HSE06 hybrid DFT run on CaMg3O4 [P63/mmc] finished: calculated band gap = 5.8 eV
r2SCAN meta-GGA run on MnRh2GaAl3 [R3m] finished: G = 75 GPa, tensile modulus = 193 GPa
r2SCAN+rVV10 run on ordered Ge0.5Si0.5O2 [P3121] finished: bulk modulus B0 = 46 GPa
HSE06 hybrid DFT run on thallium niobate (TlNbO3) [P4mm] finished: calculated smallest direct band-gap energy Eg,dir = 3.57 eV
r2SCAN meta-GGA run on Hf3NbSi4As4 [Pmma] finished: atomic volume = 17 Å^3/atom
r2SCAN meta-GGA run on V6O7 [R-3] finished: mass density = 5.32 g/cm³, energy relative to competing phases = 7 meV per atom, cohesive energy Ec = 6.11 eV per atom
r2SCAN+rVV10 run on Ta4Mo3Te14 [P-62c], (0001)-oriented surface finished: E_surf = 0.2 J/m²
r2SCAN+rVV10 run on Pt9Si2As6 [Fm-3m], (110)-oriented surface finished: workfunction = 4.8 eV
r2SCAN meta-GGA run on Zr2N [I41/amd], (105)-oriented surface finished: workfunction = 2.8 eV
r2SCAN meta-GGA run on Y4Ir5 [P63/mmc] (remark: the magnetic order is undecided) finished: net magnetization = 0.0 μB/atom
r2SCAN meta-GGA run on Ta4InGaSnC2 [P3m1] finished: mass density = 12.10 g/cm³, cohesive energy Ec = 6.61 eV per atom, electronic density of states at the Fermi level N(EF) = 0.402 per eV per atom
r2SCAN meta-GGA run on MgPtGe [P-62m], (11-21)-oriented surface finished: E_surf = 1.0 J/m²